| compound | case | theory | remark | size of its energy difference between the two domains [eV] |
|---|---|---|---|---|
| Si substituting for Hf at the 180° domain wall on (010) in ferroelectric orthorhombic (Pca2_1) HfO2 | with the tetragonal pattern kept and the polar layers in register, at -2% biaxial strain across the polar axis, charge 0, defect at (0, 0, 0) of the non-polar parent's cell, one defect per 52 Å² of wall | LDA on r2SCAN+rVV10 geometries | not checked against measurements | 0.002 |
| Ba-for-Al substitution at the (11-20) 180° domain wall of wurtzite-structure AlN | the armchair inversion boundary, charge -1, one defect per 107 Å² of wall | r2SCAN on r2SCAN+rVV10 geometries | not checked against measurements; uncorrected for its images' field, which can attract the wall | 0.000 |
| Al substituting for Hf at the 180° domain wall on (010) in ferroelectric orthorhombic (Pca2_1) Hf0.5Zr0.5O2 | with the tetragonal pattern kept and the polar layers in register, cations ordered in planes that alternate along c, at -1% biaxial strain across the polar axis, charge -1, defect at (0, 0, 0) of the non-polar parent's cell, one defect per 53 Å² of wall | HSE06 on r2SCAN+rVV10 geometries | not checked against measurements; uncorrected for its images' field, which can attract the wall | 0.000 |
| Mg substituting for Hf at the 180° domain wall on (100) in ferroelectric orthorhombic (Pca2_1) HfO2 | with the tetragonal pattern kept and the polar layers in register, charge -2, defect at (0, 0, 0) of the non-polar parent's cell, one defect per 51 Å² of wall | r2SCAN on r2SCAN+rVV10 geometries | not checked against measurements; uncorrected for its images' field, which can attract the wall | 0.007 |